crystal	space group	theory	me* [m_e]
Ge1 Hf1 O8 Sn1 Zr1	Pm	PBE	0.39